Calculated properties

With optB88-vdW//rev-vdW-DF2, we obtain for cyclo[CCCHCH(O)CHCH]* + O* → cyclo[CCCHCCH(O)CH]* + OH* on Ir(100) (remark: the same calculation in rev-vdW-DF2 missed its lab check) an E_a relative to separately adsorbed reactants of 1.53 eV.